Computed values

| Formula | Symmetry | Method | Remark | Magnetization M [μ_B/atom] |
|---|---|---|---|---|
| monoclinic CaLaCrTiO₆ | No. 7 | r²SCAN+U | - | 0.00 |
| Hf3ZrN | C2/m | r2SCAN | - | 0.00 |
| PrZnGa3 | I4mm | r2SCAN | 4f moments left out | 0.00 |
| tetragonal ditungsten carbide | No. 140 | r2SCAN | - | 0.00 |
| tetragonal AgInGeSe₄ | No. 82 | r2SCAN | - | 0.00 |
| trigonal TbAl₂Ge₂ | No. 164 | r²SCAN+rVV10 | 4f moments left out | 0.00 |
| hexagonal TbFe₄C | No. 191 | r2SCAN | 4f moments left out | 0.00 |
| Sr5Bi2O2 | P4/mmm | HSE06 | - | 0.00 |
| trigonal KYCu₂P₂ | No. 164 | r²SCAN+rVV10 | - | 0.00 |
| cubic Y₃InO₆ | No. 206 | HSE06 | - | 0.00 |
| orthorhombic CaPd | No. 63 | r2SCAN | - | 0.00 |
| trigonal Pd₆S | No. 163 | r2SCAN | - | 0.00 |